Computed values

Compound	Symmetry	System	Functional	Result
Sr2Ti2AsF5	Fmm2	-	r2SCAN+U	heat of formation -3.03 eV/atom
Li4Mn3Ga2Te9 (20-1) surface	C2, #5	-	r2SCAN meta-GGA	E_vac − E_F 5.32 eV
Ti3Te2	I4/mmm	-	r2SCAN+rVV10	maximum magnetic moment on an individual atom 0.94 μB; saturation magnetisation μ_0M_s 0.00 T; abs(P(E_F)) 0.00 %; energy advantage of parallel spin alignment over the best alternative arrangement -46 meV per magnetic atom
YFeSc2O6	P-1	-	r2SCAN+U	maximum magnetic moment on an individual atom 4.04 μB; saturation magnetisation μ_0M_s 0.00 T; energy advantage of parallel spin alignment over the best alternative arrangement -4 meV per magnetic atom
CdSn2As2	P4/mmm, #123	-	r2SCAN+rVV10	heat of formation 0.14 eV/atom
Ni12Ga7GeAs4 (10-1) surface	P1, #1	spin-restricted	r2SCAN meta-GGA	surface energy 1.38 J m-2
ScCr2Si2	I4/mmm, #139	double counting: fixed, bands: pbesol, kelvin: 600	PBEsol+DMFT at 600 K with a fixed double counting	smaller of the magnetic-ion shares of the valence and conduction band edge states in DMFT, taken as 0 when no gap exists or a wide band sets it 0.00 %
YMn2Co	F-43m, #216	-	r2SCAN meta-GGA	net spin moment 0.43 Bohr magnetons per atom
Hf2Fe2Be15	R-3m, #166	-	r2SCAN meta-GGA	volume per atom 9.6 Å^3/atom
SrGeO2	Pnma, #62	-	r2SCAN meta-GGA	heat of formation -2.28 eV/atom
BaLa5Ir3	C2/m	-	r2SCAN meta-GGA	net spin moment 0.00 Bohr magnetons per atom
La2PNSe4	P2_1, #4	-	r2SCAN+rVV10	density 5.63 g/cc; decomposition energy (negative if stable) 96 meV per atom; cohesive energy per atom 4.98 eV/atom
CaNiIn2O5	Pnma, #62	-	r2SCAN+U	heat of formation -2.06 eV/atom
Mn6Fe	C2/m, #12	-	r2SCAN meta-GGA	maximum magnetic moment on an individual atom 3.72 μB; saturation magnetisation μ_0M_s 0.00 T; abs(P(E_F)) 0.00 %
Ca5MgMn2As2F10	R-3m, #166	-	r2SCAN+U	K_0 73 GPa
Sr2Mg3O5	C2/m, #12	-	r2SCAN meta-GGA	net spin moment 0.00 Bohr magnetons per atom